(100)-oriented NbRhPtCu surface (No. 119), d_slab = 5.9 Å by DFT-r2SCAN -> workfunction 4.64 eV
diiron silicide (Fe2Si) (No. 164), (11-20)-oriented surface, d_slab = 3.9 Å by DFT-HSE06 -> DOS within ~0.2 eV of EF 0.299 states/eV per atom, degree of spin polarisation around EF -12.60 %, maximum atom-resolved spin moment 2.983 μB
MgPd2Cu (No. 123), Pt_Pd, substitution level 1/16 by optB88-vdW -> DOS within ~0.4 eV of EF 0.266 states/eV per atom
YSiGeTaO8 (I-4m2) by DFT-PBEsol -> ρ_calc 6.031 g/cm³, avg. NN distance rNN 1.774 Å, cell length a 6.718 Å, length of lattice vector c 6.083 Å, mean Si–neighbor distance (4 nearest neighbors) 1.653 Å, mean Ge–neighbor distance (4 nearest neighbors) 1.743 Å
SrN6 (No. 70), S_N (3-fold site), substitution level 1/36 by DFT-PBEsol -> net spin magnetization integrated over the cell 1 μB, maximum atom-resolved spin moment 0.170 μB
YPd3Al2 (No. 194), neutral C_i, 36-atom host supercell, chemical potentials taken from the elemental phases by DFT-HSE06 (remark: doubtful: it includes the strain energy of another functional's geometry) -> E_form 1.92 eV
thallium nickelate (TlNiO3) (No. 62), (001)-oriented surface, d_slab = 7.8 Å by DFT-PBEsol -> net magnetization 0.10 Bohr magnetons per atom
Al3As2Sb (No. 186) by MACE-MPA-0+D3(BJ) (machine-learned potential) -> volume per atom 24.5 Å³/atom
Pd4Cu3Ga2 (P-3m1) by DFT-r2SCAN -> E_f -0.42 eV per atom
TaCo2Ni (No. 123), neutral V_Co, supercell size: 32 atoms by DFT-PBEsol -> DOS within ~0.4 eV of EF 0.737 states/eV per atom, degree of spin polarisation around EF -27.34 %, net spin magnetization integrated over the cell 4.818 μB, maximum atom-resolved spin moment 0.458 μB
LaTl2BiSe4 (P2/m) by PET-OMat-S (machine-learned potential) -> volume per atom 31.8 Å³/atom
Pb3Zn2S5 (C2/m), (010) surface, 6.1 Å film by HSEsol+SOC (remark: doubtful: it includes the strain energy of another functional's geometry) -> surface energy σ 0.42 J m-2
LiSbF6 (R-3), Zn substituting for Li, 1 in 4 by WC -> substitution energy E_sub 2.64 eV
La3BiO3 (No. 12) by MACE-MPA-0 (machine-learned potential) -> E_f -2.92 eV per atom
CoI3 (C2/m), neutral Co vacancy, 32-atom cell by r2SCAN+rVV10 (remark: doubtful) -> net spin magnetization integrated over the cell 0.013 μB, maximum atom-resolved spin moment 0.141 μB
Cd5ZnS4Te2 (P3m1), Br substituting for Te (site 2 of 2), 1 in 8 by DFT-HSE06 (remark: doubtful: it includes the strain energy of another functional's geometry) -> substitution energy E_sub 0.32 eV
RbCdIrCl6 (P312) by DFT-PBEsol -> elastic stiffness coefficient c33 18.47 GPa, elastic stiffness coefficient c44 6.76 GPa, ν_VRH 0.321, longitudinal sound velocity vl (polycrystalline) 2.725 km s⁻¹, transverse elastic wave velocity in the polycrystal 1.398 km s⁻¹, Debye temperature from elastic constants 151.3 K
(10-10)-oriented Mo2CoNi2Si4 surface (No. 164), d_slab = 13.0 Å by HSEsol -> DOS within ~0.2 eV of EF 0.433 states/eV per atom
Pt4Cu3Al3 (No. 156) by WC (remark: doubtful: it includes the strain energy of another functional's geometry) -> E_f -0.48 eV per atom
Ba6Sr2Pd (No. 225) by DFT-PBEsol -> minimum optical phonon frequency ω_min at the Γ point (imaginary modes negative) 32.93 cm-1
(010)-oriented AgCuAu2Sn2 surface (No. 67), d_slab = 19.9 Å by PET-OMAD-S (machine-learned potential) -> surface energy σ 0.69 J m-2
Sr3Pd (No. 63), Ca_Sr (14-fold site), substitution level 1/18 by DFT-r2SCAN -> cell length a 4.261 Å, lattice constant b 14.09 Å, length of lattice vector c 10.44 Å, average bond length at the dopant site (2 nearest neighbors) 2.943 Å, per-atom volume change ΔV/V0 -1.047 %
(100)-oriented TiSi2-type RuAl2 surface, d_slab = 3.5 Å by DFT-PBEsol -> workfunction 3.77 eV
BaPtBi (No. 187), Cs_Ba, substitution level 1/8 by SOGGA -> DOS within ~0.4 eV of EF 0.579 states/eV per atom
AgNCO (No. 148), Co_Ag, substitution level 1/6 by DFT-r2SCAN (remark: doubtful: the cell isn't fully relaxed) -> substitution energy E_sub 0.17 eV
ScInAl6N8 (C2/m) by PET-MAD-S 1.6+D3(BJ) (machine-learned potential) -> E_f -1.38 eV per atom
Ga8Te3Se4S (No. 1), P_Se (site 3 of 4), substitution level 1/8 by TASK (remark: doubtful: the moment doesn't fit the electron count, so bands are partly filled on this k-mesh) -> net spin magnetization integrated over the cell 0.556 μB, maximum atom-resolved spin moment 0.057 μB
In7N2P2Sb3 (No. 160), neutral V_In (site 5 of 7), 42-atom host supercell, chemical potentials taken from the elemental phases by AM05 (remark: doubtful: it includes the strain energy of another functional's geometry) -> E_form 1.41 eV
(11-20)-oriented CdZn4S2Se3 surface (No. 160), d_slab = 6.0 Å by HISS -> E_vac − E_VBM 6.73 eV
LaSc2In3 (P4/mmm), (110) surface, 10.2 Å film by DFT-HSE06 -> calculated band gap 0.00 eV
(11-20)-oriented PtPdAgB surface (No. 160), d_slab = 6.1 Å by DFT-r2SCAN -> workfunction 4.79 eV
aluminum nitride (AlN) (No. 136), Ga_Al, substitution level 1/32 by DFT-r2SCAN -> calculated largest Eg near the Fermi energy 4.400 eV, calculated energy gap between occupied and unoccupied states 4.400 eV [lab value: undoped AlN (P63mc): band gap 6.0 eV (direct)]